According to transition-state theory on HSE06-D3(BJ)//r²SCAN+rVV10, the reaction Ru(EtCp)* + H2 → RuH(EtCp)* + H* (with that H on an atom that held the fragment) on amorphous HfO2 (6.7 OH per nm²) with Ru(EtCp)2 chemisorbed at a surface O-H site as O-Ru(EtCp)* after loss of one ethylcyclopentadiene molecule (surface cell area 1.19 nm², p = 10 Pa) (remark: not checked against measurements; one patch of a glass that a learned potential made; the adsorbed molecule has a nearly broken bond; the product can fall back, so it assumes a further step that takes 1 s; the reference surface relaxed to a lower form; with estimated vibrations) has a log10 of the net rate per site in s⁻¹, ignoring competing reactions (150 °C) of -17.1, a log10 of the net rate per site in s⁻¹, ignoring competing reactions (250 °C) of -15.9, a log10 of the net rate per site in s⁻¹, ignoring competing reactions (350 °C) of -15.0 and a log10 of the net rate per site in s⁻¹, ignoring competing reactions (450 °C) of -14.4.
According to transition-state theory on optB88-vdW//r²SCAN+rVV10, the reaction C8H18O3P* + H2 → OctPO3H2 + H* at a full inhibitor layer of octylphosphonic acid (bound by OctPO3H2 + OH* → PC8H18O3* + H2O; 0.7 per nm²) on methylated amorphous SiO2 (a model of SiOCH), with 2.8 Si-CH3 and 1.4 OH per nm² (1.45 nm² cell, gas at 10 Pa) (remark: r2SCAN+rVV10 missed its lab check on layers' densities and losses; crowded by its periodic images; one patch of a glass that a learned potential made; the slab may have a lower form) has a log10 of the net rate per site in s⁻¹, ignoring competing reactions (150 °C) of -15.1, a log10 of the net rate per site in s⁻¹, ignoring competing reactions (250 °C) of -11.7, a log10 of the net rate per site in s⁻¹, ignoring competing reactions (350 °C) of -9.4 and a log10 of the net rate per site in s⁻¹, ignoring competing reactions (450 °C) of -7.7.
At the transition-state theory on HSE06-D3(BJ)//r²SCAN+rVV10 level, the reaction [C5H9O2]* + Ru(EtCp)2 → EtCp* + [C5H9O2]Ru(EtCp) (Ru(EtCp)2 = bis(ethylcyclopentadienyl)ruthenium) at a full inhibitor layer of pivalic acid (bound by tBuCOOH + NH2* → C5H9O2* + NH3; 3.4 per nm²), less one molecule per cell, on amorphous Si3N4 with 4.3 NH2 and 4.3 NH per nm² (1.16 nm² cell, gas at 10 Pa) (remark: not checked against measurements; from a constrained structure, not a true saddle; its edge-sharing tetrahedra may be unusually reactive; one patch of a glass that a learned potential made; the final products' energy is unknown; the slab has a lower form; with estimated vibrations) shows a log10 of the net rate per site in s⁻¹, ignoring competing reactions (150 °C) of -70.0, a log10 of the net rate per site in s⁻¹, ignoring competing reactions (250 °C) of -56.9 and a log10 of the net rate per site in s⁻¹, ignoring competing reactions (350 °C) of -48.0.
At the transition-state theory on r²SCAN+rVV10 level, the reaction aniline → C6H6N* + H* (by C-H scission) on Ru(0001) (clean surface) (surface cell area 1.01 nm², p = 10 Pa) (remark: this method missed its lab check on sticking probabilities; assumes that the H is carried off) shows a log10 of the net rate per site in s⁻¹, ignoring competing reactions (150 °C) of 3.5, a log10 of the net rate per site in s⁻¹, ignoring competing reactions (250 °C) of 4.3, a log10 of the net rate per site in s⁻¹, ignoring competing reactions (350 °C) of 4.3 and a log10 of the net rate per site in s⁻¹, ignoring competing reactions (450 °C) of 4.3.